compound, space group, case, theory, result
ilmenite-type manganese titanate, -, "neutral antisite manganese on the titanium sublattice, 40-atom cell", revTPSS, cell spin magnetic moment 3 Bohr magnetons; highest spin magnetic moment among all atomic sites 4.317 Bohr magnetons
(10-10)-oriented InGa5P3As3 surface, P31m, 6.0 Å film, GGA-PBE, surface energy per unit area 0.54 J m⁻²
(001)-oriented monoclinic nickel tungstate surface, -, 9.8 Å film, GGA-PBEsol, surface energy per unit area 1.32 J m⁻²
HfSi2N4, R3m, -, GGA-PBEsol, average volume per atom 10.1 Å^3/atom